Computed values

crystal, case, theory, remark, result
Rh(111) under a methylated silica monolayer that faces it with 2 metal-bound oxygens and 2 hydroxyl groups per Si8O12 cell, mimicking a low-k dielectric surface, r2SCAN+rVV10, an idealized interface, Rh-H distance of closest approach 2.57 angstrom; Rh-O distance of closest approach 2.06 angstrom; Rh-Si distance of closest approach 3.45 angstrom; work function including the monolayer's own dipole 3.93 eV; Bader charge of the monolayer per cell -1.24 e
gaseous RhH2F⁺, "quartet, rearranged, cation of: fluorodihydridorhodium", ωB97X-D3(BJ), a ground state's spin is unsure, distance between the closest pair of rhodium and hydrogen atoms 1.945 angstrom; distance between Rh and F 1.819 angstrom